Calculated properties

At the r²SCAN level, a Zn atom (bonded to 4 O; 2.16 Å from the defect) at an O vacancy holding one H (charge -1; as H on metal; the missing O was bonded to 2 In and 1 Zn; nearest metals In at 1.6 Å, In at 1.8 Å, Zn at 2.2 Å, Zn at 2.6 Å and In at 3.4 Å) in reduced-density amorphous InGaZnO₄ (ρ = 5.24 g cm⁻³) (remark: not checked against measurements; a learned potential made the glass; metals trap two of the electrons, and in HSE06 such forms are almost never as stable as charge +1; without the cell's charged background, about 0.2 eV higher per unit of positive charge; with the core hole its sign may differ) shows a ΔE_B(Zn 1s, initial state) with respect to the pristine-film Zn average of -0.39 eV and an initial-state contribution to the Zn 1s binding energy shift, referenced to the same atom with no defect present of -0.48 eV.
At the r2SCAN+rVV10 level, the reaction MoOCl4 → MoOCl3* + Cl* at a full inhibitor layer of trimethoxy(propyl)silane (bound by Si(nPr)(OMe)3 → SiC5H13O2* + CH2O* + ½ H2; 2.0 per nm²), less one molecule per cell, on bare (110) face of tungsten (1.48 nm² cell) (remark: an unconfirmed saddle; other bonds change too; the reference layer relaxed to a lower form) shows a net Bader charge of the reacting W atom at the TS of 0.35 e, a net Bader charge of the reacting Mo atom at the TS of 1.12 e and a net Bader charge of the reacting Cl atom at the TS of -0.62 e.